HSE06 predicts that CdInGaSe2Te2 (space group C2) has a theoretical smallest direct gap of 1.771 eV.